trigonal Ga$_{14}$Au$_8$K (space group P-3m1, No. 164), metal: K, role: anode / r2SCAN+rVV10 / average voltage vs. K down to 0.05 V 0.35 V / K storage capacity down to 0.05 V 132 mAh/g / volume expansion on discharge to 0.05 V vs. K metal 106 %